Computed values

According to r²SCAN, BeCdSe2 (Cm) (300 K) has a frequency below which heat is carried (50%) of 33 cm-1 and a frequency below which heat is carried (90%) of 104 cm-1. At the r²SCAN+rVV10 level, Cd2TeSe (P-4m2) (at 300 K) shows a frequency below which heat is carried (50%) of 23 cm-1 and a frequency below which heat is carried (90%) of 68 cm-1. At the r²SCAN+rVV10 level, K2Te (Fm-3m) (at 300 K) shows a frequency below which heat is carried (50%) of 34 cm-1 and a frequency below which heat is carried (90%) of 98 cm-1. According to r²SCAN, K2Zn3(SeO3)4 (C2/c) (at 300 K) has a frequency below which heat is carried (50%) of 32 cm-1 and a frequency below which heat is carried (90%) of 96 cm-1.